Computed values

crystal; space group; method; net magnetization [Bohr magnetons per atom]
anti-Ruddlesden–Popper Ca4Bi2O; -; DFT-r2SCAN; 0.0
SrC6Cl; P-3m1, No. 164; DFT-r2SCAN; 0.0
CdTiSnS4Cl2; P3m1, No. 156; r2SCAN+rVV10; 0.0
Si2(CN2)N2; C2, No. 5; r2SCAN+rVV10; 0.0
barium aluminum germanide (Ba3Al2Ge4); C2/m, No. 12; DFT-r2SCAN; 0.0
magnesium aluminum vanadium nitride (Mg2AlVN4); I-4, No. 82; r2SCAN+rVV10; 0.0
strontium nickel oxide (Sr2NiO3); Immm, No. 71; r2SCAN+U; 0.0
P2S3; C2, No. 5; r2SCAN+rVV10; 0.0
cesium beryllium bismuth antimonide (Cs4BeBiSb); R3m, No. 160; r2SCAN+rVV10; 0.0
potassium indium germanide (K4In4Ge19); P-43n, No. 218; DFT-r2SCAN; 0.0
nickel hafnium sulfide (Ni3Hf7S14); P-3, No. 147; DFT-r2SCAN; 0.0
CdAsP; Pna2_1, No. 33; r2SCAN+rVV10; 0.0
magnesium zinc sulfide (MgZnS2); P-4m2, No. 115; DFT-HSE06; 0.0
SrCrO4; I41/a; DFT-r2SCAN; 0.0
cesium zirconium telluride (Cs2ZrTe3); Cmcm, No. 63; DFT-r2SCAN; 0.0
Ga6GeAs4Se5; Imm2, No. 44; DFT-r2SCAN; 0.0
TaO(PO4); Imm2, No. 44; DFT-r2SCAN; 0.0
LiMoOF4; P4/n, No. 85; r2SCAN+U+rVV10; 0.0
copper titanium oxide (CuTiO3); P-1, No. 2; HSEsol; 0.0
ZrNi2B2C; I4/mmm, No. 139; DFT-r2SCAN; 0.0
copper silicide (CuSi2); Fm-3m, No. 225; DFT-r2SCAN; 0.0
MgB2N2; R-3m, No. 166; DFT-r2SCAN; 0.0
Sr3LaTiNb3O12; R-3m, No. 166; DFT-r2SCAN; 0.0
MnOsAl4; P4/mmm; DFT-r2SCAN; 0.0